compound & space group & system & functional & remark & result \\
\hline
tetragonal Sc$_{2}$Rh$_{4}$ZnAgB & I4mm & - & PBEsol & - & DOS within ~0.4 eV of E$_{F}$ 0.243 states/eV per atom; G$_{H}$ 57.25 GPa; E$_{Hill}$ 154.8 GPa; highest zone-center phonon frequency of the computed cell 616.9 cm^-1; ΔE$_{mix}$ vs. I4/mmm Sc$_{2}$Rh$_{4}$Zn$_{2}$B and I4/mmm Sc$_{2}$Rh$_{4}$Ag$_{2}$B -9.359 meV atom⁻¹; ν$_{H}$ 0.352 \\
hexagonal TiNb$_{2}$N$_{3}$ & P-6m2 & carbon on the nitrogen site (CN) (next to 6 Nb), 1 in 12 & r²SCAN & - & substitution energy E$_{sub}$ 2.09 eV \\
W$_{2}$RuNi & - & (100) surface slab, about 8 Å thick ({110} on the underlying tetragonal axes), with Rh for the outermost Ni & PBEsol & - & average nearest-neighbor distance ⟨d$_{NN}$⟩ 2.619 angstrom; height difference Δz between the highest and lowest atoms 5.746 angstrom; nearest-neighbour separation between a substitutional atom and the host film 2.678 angstrom \\
orthorhombic NbW$_{2}$ & Cmmm & (1 0 0)-oriented surface, 9.6 Å film & r2SCAN+rVV10 & doubtful: it includes the strain energy of another functional's geometry & specific surface energy 4.14 J/m² \\
hexagonal ScTiPt & P-62m & - & HSE06 & doubtful: it includes the strain energy of another functional's geometry & formation energy -1.00 eV per atom \\
MgCd4S3Se2 & R3m & (11-20) surface, 8.3 Å film & HSE06 & - & calculated electronic band gap 2.63 eV \\
ε-Co$_{3}$N & - & - & HSEsol & - & maximum local spin moment 1.462 μB \\
monoclinic CaGaI$_{3}$ & C2/m & (1 1 0)-oriented surface, 6.5 Å film & LDA & - & CBM depth below vacuum 3.19 eV \\
tetragonal TaRu$_{3}$Si$_{2}$ & P4/mmm & (1 1 0)-oriented surface, 8.2 Å film & PBEsol & - & workfunction 4.82 eV \\
orthorhombic NaLi$_{2}$Lu$_{3}$Rh$_{3}$Sb$_{3}$ & Imm2 & - & AM05 & doubtful & directionally averaged hole effective mass (harmonic mean) 0.239 m_0 \\
orthorhombic ScZr$_{2}$Co & Pnma & - & PBEsol & - & lowest optical phonon frequency at Γ (imaginary shown as negative) 72.12 cm^-1 \\
tetragonal Ti$_{2}$TaGe$_{2}$ & P4/mbm & (1 0 0)-oriented surface, 10.2 Å film & HSE03+SOC & doubtful: it includes the strain energy of another functional's geometry & specific surface energy 2.54 J/m² \\